When the aqueous cleavage of the Si-C bond of SiF3-CH2Cl (a cluster model of a low-k film, as made or after a plasma) by OH⁻ (3 further explicit waters, etchant at 1 mol/L, associative path) is calculated with LC-ωPBE-D3(BJ)/SMD//B3LYP-D4 (remark: this method missed its lab check; the change with temperature is unreliable), the lg(k/s⁻¹) per bond from Eyring theory at 80 °C and c(etchant) = 1 mol/L is -6.4. We ran PBE0-D3(BJ)/SMD//B3LYP-D4 on the oxidation of the Si-Si bond in the silicon cluster model SiH2(OH)-SiH3 by aqueous H2O2/HF (microsolvated by 3 additional waters, 1 M etchant with its components preassociated, oxidation via a stepwise route) (remark: this method missed its lab check; the change with temperature is unreliable) and found that its log10 of the Eyring rate constant per bond (s⁻¹) at 80 °C and 1 M preassociated etchant is -1.0. We ran r²SCAN-D4/SMD//B3LYP-D4 on Si–Si scission by aqueous HF/H3O⁺ in SiH2(OH)-SiH3 (Si cluster model) (associative route in 1 M pre-associated etchant with 3 extra explicit solvent waters) (remark: this method missed its lab check; the change with temperature is unreliable) and found that its log10 of the Eyring rate constant per bond (s⁻¹) at 80 °C and 1 M preassociated etchant is -3.7. When Zr–O bond cleavage in Zr(OH)3-OZr(OH)3 (a cluster model of ZrO2) by aqueous NH2OH attacking through its O atom (3 additional explicit H₂O, etchant at 1 mol L⁻¹, path starting with binding of the new group at the metal center) is calculated with r²SCAN-D4/SMD//B3LYP-D4 (remark: this method missed its lab check; the change with temperature is unreliable; the metal has fewer neighbors than in many solids, so may react far more easily than its film; the metal may hold too few waters; ωB97M-V's barriers on metals are below measured ones; forms with a further bridge, which can be much lower, were left out), the lg(k/s⁻¹) per bond from Eyring theory at 80 °C and c(etchant) = 1 mol/L is 5.7. We ran ωB97M-V/C-PCM//B3LYP-D4 on aqueous-phase oxidation of the Si-Si bond of SiF3-Si(GeH3)3 (SiGe cluster model) by PAA (extra explicit H2O: 3, etchant: 1 mol/L, reaction type: multistep oxidation) (remark: this method missed its lab check; the change with temperature is unreliable) and found that its lg(k/s⁻¹) per bond from Eyring theory at 80 °C and c(etchant) = 1 mol/L is 3.3. When the aqueous cleavage of the Si-Si bond of SiF2-Si on an edge of a ten-atom cage cut from silicon and capped with H, as on a (100) face (a cluster model of silicon) by F⁻ with NH4⁺ (3 further explicit waters, etchant at 1 mol/L, its parts already together, associative path) is calculated with r²SCAN-D4/SMD//B3LYP-D4 (remark: this method missed its lab check; the change with temperature is unreliable), the log10 of the Eyring rate constant per bond (s⁻¹) at 80 °C and 1 M preassociated etchant is 5.4. We ran LC-ωPBE-D3(BJ)/SMD//B3LYP-D4 on the oxidation of the Ge–Si bond in Ge(SiH3)2(OH)-SiH3 (a cluster model of SiGe) by aqueous H2O2 in the presence of F⁻ (microsolvated by 3 additional waters, 1 M etchant with its components preassociated, oxidation via a stepwise route) (remark: this method missed its lab check; the change with temperature is unreliable; ωB97M-V's barriers for Ge and SiGe are far above those from measured etch rates) and found that its log10 of the Eyring rate constant per bond (s⁻¹) at 80 °C and 1 M preassociated etchant is -3.4. We ran PBE0-D3(BJ)/SMD//B3LYP-D4 on the aqueous cleavage of the Si-C bond of Si(OH)3-CH3 (a cluster model of a low-k organosilicate) by OH⁻ (2 further explicit waters, etchant at 1 mol/L, associative path) (remark: this method missed its lab check; the change with temperature is unreliable; B3LYP-D4 and ωB97M-V disagree, so the saddle may be misplaced) and found that its lg(k/s⁻¹) per bond from Eyring theory at 80 °C and c(etchant) = 1 mol/L is -5.9. We ran ωB97M-V/C-PCM//B3LYP-D4 on the breaking of the In-As bond in a cluster model of InAs, In(OH)2(H2O)-AsH2, on reaction with HF in the aqueous phase (4 additional explicit H₂O, etchant at 1 mol L⁻¹, path starting with binding of the new group at the metal center) (remark: this method missed its lab check; the change with temperature is unreliable; the metal has fewer neighbors than in many solids, so may react far more easily than its film; the metal may hold too few waters; ωB97M-V's barriers on metals are below measured ones) and found that its lg(k/s⁻¹) per bond from Eyring theory at 80 °C and c(etchant) = 1 mol/L is -3.0. We ran LC-ωPBE-D3(BJ)/SMD//B3LYP-D4 on the aqueous cleavage of the In-N bond of In(OH)2(H2O)-NHIn(OH)2(H2O) (a cluster model of InN) by water (3 further explicit waters, in pure water, hydrolysis) (remark: this method missed its lab check; the change with temperature is unreliable; the metal has fewer neighbors than in many solids, so may react far more easily than its film; the metal may hold too few waters; ωB97M-V's barriers on metals are below measured ones; forms with a further bridge, which can be much lower, were left out) and found that its log10 of the Eyring rate constant per bond (s⁻¹) in pure water at 80 °C is 4.3 and its log10 of the Eyring rate constant per bond (s⁻¹) in pure water at 160 °C is 5.7. We ran LC-ωPBE-D3(BJ)/SMD//B3LYP-D4 on the oxidative attack of Br2 on the Al–As bond of the Al(OH)2(H2O)–AsH2 cluster model of AlAs in water (extra explicit H2O: 3, etchant: 1 mol/L, reaction type: multistep oxidation) (remark: this method missed its lab check; the change with temperature is unreliable; rough, as its top isn't a saddle; the metal has fewer neighbors than in many solids, so may react far more easily than its film; the metal may hold too few waters; ωB97M-V's barriers on metals are below measured ones) and found that its lg(k/s⁻¹) per bond from Eyring theory at 80 °C and c(etchant) = 1 mol/L is 10.9. When the aqueous cleavage of the Si-O bond of Si(CH2CH2CF3)(OH)2-OSiH3 (a cluster model of a low-k film or a silane's monolayer) by water (helped by H3PO4) (3 further explicit waters, etchant at 1 mol/L, associative path) is calculated with PBE0-D3(BJ)/SMD//B3LYP-D4 (remark: this method missed its lab check; the change with temperature is unreliable), the lg(k/s⁻¹) per bond from Eyring theory at 80 °C and c(etchant) = 1 mol/L is -2.7 and the lg(k/s⁻¹) per bond from Eyring theory at 160 °C and c(etchant) = 1 mol/L is -2.2. We ran ωB97M-V/C-PCM//B3LYP-D4 on H3PO4-assisted hydrolysis of the Si–O bond in the SiO2 cluster model Si(OH)3-OSi(OH)2F in aqueous solution (3 added explicit waters, c(etchant) = 1 mol/L, along the associative path) (remark: this method missed its lab check; the change with temperature is unreliable) and found that its lg(k/s⁻¹) per bond from Eyring theory at 80 °C and c(etchant) = 1 mol/L is 1.3 and its lg(k/s⁻¹) per bond from Eyring theory at 160 °C and c(etchant) = 1 mol/L is 1.2.